Calculated properties

crystal & symmetry & system & theory & result \\
\hline
barium lanthanum oxide Ba$_2$La$_2$O$_5$ & P2$_1$/c & (001) biaxial strain, ε = -0.75% & DFT (PBEsol) & ΔE vs. the undeformed cell 0.989 meV/atom; direction-averaged in-plane stress σ$_{ip}$ (positive for tension) -1.051 GPa \\
Ti$_2$Ni$_3$ intermetallic & Cmcm & under uniaxial strain of +3% in the [100] direction, other dimensions fixed & MACE-MPA-0 (machine-learned potential) & ΔE vs. the undeformed cell 6.706 meV/atom; σ (uniaxial, tension positive) 5.347 GPa \\
Ge6SnSe8 & R-3 & +3.6% shear strain between [1-100] and [0001] & rev-vdW-DF2 & ΔE vs. the undeformed cell 0.589 meV/atom; shearing stress 0.201 GPa \\
cesium rubidium rhodium oxide Cs$_2$RbRhO$_6$ & Fm$\bar{3}$m & (001) biaxial strain, ε = -1% & r2SCAN meta-GGA & ΔE vs. the undeformed cell 1.394 meV/atom; direction-averaged in-plane stress σ$_{ip}$ (positive for tension) -1.028 GPa \\
scandium gallium aluminum nitride Sc$_3$GaAl$_4$N$_8$ & Cm & (010) biaxial strain, ε = +2% & MACE-MPA-0+D3(BJ) (machine-learned potential) & ΔE vs. the undeformed cell 7.953 meV/atom; direction-averaged in-plane stress σ$_{ip}$ (positive for tension) 5.375 GPa \\
tetragonal CaTiO$_3$ & I4/mcm & [100] axis strained uniaxially by +2.4% & PET-OMAD-S (machine-learned potential) & ΔE vs. the undeformed cell 4.504 meV/atom; σ (uniaxial, tension positive) 5.400 GPa \\
Au3Cu & Pm-3m & +2% biaxial strain in the (110) plane, other dimensions held & r2SCAN meta-GGA & ΔE vs. the undeformed cell 11.80 meV/atom; direction-averaged in-plane stress σ$_{ip}$ (positive for tension) 5.793 GPa \\
ZrNb$_2$Ti$_3$Ge$_2$Si & Amm2 & (010) biaxial strain, ε = -1.2% & PET-OMat-S (machine-learned potential) & ΔE vs. the undeformed cell 4.061 meV/atom; direction-averaged in-plane stress σ$_{ip}$ (positive for tension) -3.328 GPa \\